Computed values

At the revTPSS level, a neutral Cd interstitial (Cd_i) in Cd3HgSe3Te [P3m1] (32-atom cell, from the pure elements) (remark: doubtful: it includes the strain energy of another functional's geometry) shows a defect formation enthalpy ΔHf of 0.6 eV.

At the DFT-PBEsol level, the (110) surface of Ru3CoNiAl5 [P4mm] (4.2 Å film) shows a surface formation energy of 2.5 J m-2.

According to hybrid DFT (HSE06), a neutral K vacancy (VK) in K2P2O5F2 [C2/c] (44-atom cell) has a calculated widest DOS gap near the Fermi level EF of 6.788 eV, a calculated energy separation between the highest filled and lowest empty states of 0.034 eV, a total magnetic moment per cell of 1 Bohr magnetons and a highest spin magnetic moment among all atomic sites of 0.169 Bohr magnetons.

At the DFT (r2SCAN) level, La3Pd2Si2N3 [I4/mmm] shows a unit cell dimension a of 3.909 Å and a lattice parameter c of 22.46 Å.

At the SG4 level, the (001) surface of PtNiZn3 [C2/c] (8.6 Å film) (remark: doubtful: it includes the strain energy of another functional's geometry) shows a surface formation energy of 1.5 J m-2.

At the PET-OMAD-S (machine-learned potential) level, YSc2Hf3C6 [C2/m] shows an elastic Debye temperature θD of 520.1 K.

According to hybrid DFT (HSE06), Ca substituting for Pd (CaPd) (site 2 of 2) in TiAl3-type TaPd3 (1 in 27) has a ΔE_sub of 2.9 eV.

At the DFT (r2SCAN) level, Zn substituting for Tl (ZnTl) in Tl2PdCl3Br [Amm2] (1 in 8) shows a unit cell dimension a of 4.131 Å, a b lattice parameter of 10.48 Å, a lattice parameter c of 9.997 Å, a doped-site bond distance d_avg, averaged over the 8 nearest neighbours of 3.294 Å and an atomic volume change ΔΩ/Ω0 of -2.924 %.

According to DFT (r2SCAN), the (001) surface plane of Pd8AuIn2 [C2/m] (12.1 Å film) has a surface formation energy of 1.5 J m-2.

According to hybrid DFT (HSE06), TaRh6Pt5 [Cmmm] (remark: doubtful: it includes the strain energy of another functional's geometry) has a formation energy of -0.3 eV atom⁻¹.

At the DFT (r2SCAN) level, Fe4Pt2Pd5Ni5 [Cm] shows an average DOS within approximately ±0.4 eV of the Fermi level of 0.659 states/eV per atom, a spin polarisation in the vicinity of the Fermi level of -59.85 % and a highest spin magnetic moment among all atomic sites of 3.393 Bohr magnetons.

According to DFT-PBEsol, As substituting for Se (next to 1 Cd and 3 Hg) in Cd2HgSSe2 [P3m1] (1 in 8) (remark: doubtful: the moment doesn't fit the electron count, so bands are partly filled on this k-mesh) has a total magnetic moment per cell of 0.556 Bohr magnetons and a highest spin magnetic moment among all atomic sites of 0.118 Bohr magnetons.

At the AM05 level, the (11-20) surface of CuCrS2 [R3m] (3.5 Å film) shows an electron work function of 4.7 eV.

According to DFT-PBEsol, RhZnBi4 [P4/mmm] has a calculated E_gap of 0.0 eV.

At the DFT (r2SCAN) level, body-centered cubic Sr shows an average DOS within approximately ±0.4 eV of the Fermi level of 1.462 states/eV per atom.

At the DFT (LDA) level, the (110) surface plane of Zr2Ag3 [I4/mmm] (7.1 Å film) shows an electron work function of 4.3 eV.

At the SevenNet-0 (machine-learned potential) level, a neutral Rh-on-Ta antisite in TaRuRh2 [P4/mmm] (32-atom cell, from the pure elements) shows a defect formation enthalpy ΔHf of 2.2 eV.

At the DFT (r2SCAN) level, a (001) film of Nb (about 14 Å thick, with Ta for the outermost Nb) shows an average DOS within approximately ±0.2 eV of the Fermi level of 1.085 states/eV per atom.

At the HSE12 level, neutral antisite Al on the Ca sublattice (AlCa) in CaScPt2Al [I-4m2] (25-atom cell) shows an average DOS within approximately ±0.4 eV of the Fermi level of 0.367 states/eV per atom.

According to MS-B86bl, Zr substituting for Ta (ZrTa) in Hf2TaMoSi2 [Pmc21] (1 in 4) has an average DOS within approximately ±0.4 eV of the Fermi level of 0.360 states/eV per atom.

According to DFT (r2SCAN), the (110) surface plane of RhCoNiAl3 [P4mm] (4.1 Å film) (remark: doubtful: it includes the strain energy of another functional's geometry) has a surface formation energy of 2.1 J m-2.

According to r²SCAN+rVV10, Ru substituting for Cr (RuCr) in CrIr3 [Pm-3m] (1 in 8) (remark: doubtful) has a ΔE_sub of 0.8 eV.

According to SOGGA, a neutral Y-on-Sr antisite in SrLaY2Co [P4/mmm] (30-atom cell) has an average DOS within approximately ±0.4 eV of the Fermi level of 1.278 states/eV per atom.

At the DFT-PBEsol level, the (100) surface plane of V7Pt [I4/mmm] (4.2 Å film) shows a surface formation energy of 2.8 J m-2.